Computed values

compound & case & functional & remark & NQCC C_Q for Ga-71 [MHz] \\
\hline
amorphous InGaZnO4 & Ga atom (bonded to 4 O; 3.27 Å from the defect) at interstitial H (charge +1; as a hydroxyl; nearest metals Ga at 2.5 Å, In at 2.6 Å, In at 2.8 Å, Zn at 2.8 Å and Ga at 2.8 Å) & LAK on r2SCAN geometries & such values missed their lab check; a learned potential made the glass & -12.9 \\